α-cristobalite SiO2(101) with 4.9 single silanols per nm², reaction O-H* + Ti(OtBu)4 → O-Ti(OtBu)3* + tBuOH (first ligand exchange), 1.63 nm² cell by r2SCAN+rVV10 → highest occupied level of the slab (after the step, with any gaseous product gone, relative to vacuum) -6.69 eV, lowest unoccupied level of the slab (after the step, with any gaseous product gone, relative to vacuum) -2.01 eV, change in the cell's outward dipole (after the step, with any gaseous product gone, from the surface before the step) 0.64 e Å
H-Si(100) surface (2×1, 1 H on each dimer atom), etch step (*Si)2(*SiH)SnH + H(g) → (*Si)(*SiH)SnH2 + *Si• (H• breaking the Sn-Si back bond, from the Sn side; Sn in place of the reacting Si atom), A_cell = 1.18 nm² by r2SCAN+rVV10 (remark: its k-points omit Γ, so the gap may be too wide) → highest occupied level of the slab (before the step, relative to vacuum) -5.16 eV, lowest unoccupied level of the slab (before the step, relative to vacuum) -3.50 eV